Q: What does r2SCAN give for the potassium dysprosium oxide KDyO2 (R-3m)?
A: The net magnetic moment μ is 1.25 μB/atom.

Q: What does PBEsol give for Mg6SnAl intermetallic (P4/mmm)?
A: The bulk modulus K is 46 GPa.

Task: estimate the PBEsol result for TiNb4 intermetallic (I4/m) (at 1.5 gigapascals).
Answer: average DOS within approximately ±0.2 eV of the Fermi level 1.560 states/eV per atom

Task: estimate the r2SCAN result for the cadmium titanium bromide CdTiBr6 (R-3).
Answer: calculated energy band gap 1.45 eV